Calculated properties

Q: What does r2SCAN give for Ge- and Ce-codoped o-ZrO2 (Pca2₁), Ge at 3.12% and Ce at 3.12% of the cation sublattice (zero pressure, one Zr30GeCeO64 SQS) (remark: not checked against measurements)?
A: The calculated bandgap energy (counting any defect levels) is 2.33 eV.